First-principles data

1. non-crystalline InGaZnO₄, O atom (bonded to 2 Ga and 1 Zn; 3.92 Å from the defect) at interstitial H (charge +1; as a hydroxyl; nearest metals Ga at 2.3 Å, Zn at 2.5 Å, Zn at 2.5 Å, In at 2.6 Å and Zn at 2.7 Å): r²SCAN (remark: not checked against measurements; a learned potential made the glass; without the cell's charged background, about 0.2 eV higher per unit of positive charge; with the core hole its sign may differ) initial-state O 1s core-level binding energy shift relative to the O average in the defect-free film 0.11 eV, change in the atom's initial-state O 1s binding energy on introducing the defect 0.16 eV